EAM (force field) predicts that W3Mo5 [Cmm2] (+3.6% uniaxial strain along [100], other dimensions held) has an energy relative to the unstrained cell of 28.24 meV/atom and a uniaxial stress, positive in tension of 15.07 GPa.
SevenNet-0 (machine-learned potential) predicts that LaYAl₂O₆ [I4̄2m] ((001) in-plane biaxial strain of -3%) has an energy relative to the unstrained cell of 19.62 meV/atom and a mean in-plane stress, positive in tension of -10.29 GPa.
MACE-MPA-0 (machine-learned potential) predicts that Cd₄Hg₂STe₅ [P3m1] (uniaxial [0001] strain of -1%) has an energy relative to the unstrained cell of 0.524 meV/atom and a uniaxial stress, positive in tension of -0.473 GPa.
MACE-MPA-0 (machine-learned potential) predicts that Ta₅Al₂C₃ [R3̄m] ((0001) in-plane biaxial strain of -2%) has an energy relative to the unstrained cell of 16.52 meV/atom and a mean in-plane stress, positive in tension of -9.995 GPa.
MACE-MPA-0 (machine-learned potential) predicts that La2ScAlO6 [I4/m] (+2% biaxial strain in the (001) plane) has an energy relative to the unstrained cell of 8.543 meV/atom and a mean in-plane stress, positive in tension of 5.377 GPa.
MACE-MPA-0 (machine-learned potential) predicts that HgZn₃S₂Se₂ [Cm] (uniaxial [100] strain of -1.5%) has an energy relative to the unstrained cell of 1.254 meV/atom and a uniaxial stress, positive in tension of -1.131 GPa.
SevenNet-l3i5 (machine-learned potential) predicts that K2NiF4-type Sr₂RuO₄ ((001) in-plane biaxial strain of -1.6%) has an energy relative to the unstrained cell of 4.106 meV/atom and a mean in-plane stress, positive in tension of -3.166 GPa.
PET-MAD-S 1.6 (machine-learned potential) predicts that NbTi₃Si₂Ge₂ [Pm] ((001) in-plane biaxial strain of +3%) has an energy relative to the unstrained cell of 17.83 meV/atom and a mean in-plane stress, positive in tension of 5.531 GPa.
PBEsol predicts that Pb2TeS [R-3m] (+1% uniaxial strain along [11-20]) has an energy relative to the unstrained cell of 0.456 meV/atom and a uniaxial stress, positive in tension of 0.539 GPa.
PBEsol gives zincblende CdS [F4̄3m] (shear strain of +1.5% between the [001] and [110] directions) an energy relative to the unstrained cell of 0.457 meV/atom and a shear stress of 0.392 GPa.
MACE-MPA-0 (machine-learned potential) gives IrCoAl₂ [P4/mmm] (uniaxial [110] strain of -1%) an energy relative to the unstrained cell of 1.224 meV/atom and a uniaxial stress, positive in tension of -3.094 GPa.
PBEsol gives Lu2ScInN4 [I-4m2] (-2.25% biaxial strain in the (110) plane, other dimensions held) an energy relative to the unstrained cell of 20.62 meV/atom and a mean in-plane stress, positive in tension of -11.76 GPa.
LDA predicts that chalcopyrite AgGaS₂ ((001) in-plane biaxial strain of +2%) has an energy relative to the unstrained cell of 3.419 meV/atom and a mean in-plane stress, positive in tension of 1.364 GPa.
PET-OMat-S (machine-learned potential) predicts that Al2AsSb [P3m1] (-1% biaxial strain in the (0001) plane) has an energy relative to the unstrained cell of 2.209 meV/atom and a mean in-plane stress, positive in tension of -1.311 GPa.
SevenNet-l3i5 (machine-learned potential) predicts that CoPt₂Ni [Pmmm] ((001) in-plane biaxial strain of -3%) has an energy relative to the unstrained cell of 30.79 meV/atom and a mean in-plane stress, positive in tension of -12.30 GPa.
PET-OMat-S (machine-learned potential) gives ScAlO₃ [C2/m] ((001) in-plane biaxial strain of -0.75%) an energy relative to the unstrained cell of 1.282 meV/atom and a mean in-plane stress, positive in tension of -2.573 GPa.